Simulation summary

Compound	Case	Functional	Remark	Result
substrate-free HfO2 film with a thickness of 5 cation layers, cut parallel to the (111) plane of the polar Pca21 crystal	polar axis: c, adsorbed H2O: 6 per face, cell area: 45 Å²	PBEsol on r²SCAN+rVV10 geometries	the same calculation in r2SCAN+rVV10 missed its lab check; includes the effect of the field from its faces' net charge	[E(slab + n H2O) − E(bare slab) − n E(H2O)]/n -1.007 eV
a free-standing (001) film of 6 cation layers cut from polar orthorhombic (Pca21) ZrO2	polar axis c, with 2 × (O replaced by NH) on each face per 27 Å² cell, faces named by its polarization as cut	r²SCAN on r²SCAN+rVV10 geometries	not checked against measurements; the film left that phase as it relaxed, and what it became depends on the search; rough, as the bare film leaves this phase	substitution energy relative to the clean slab, per O replaced by NH, with NH3 as reactant and H2O as by-product (negative if exothermic) 1.082 eV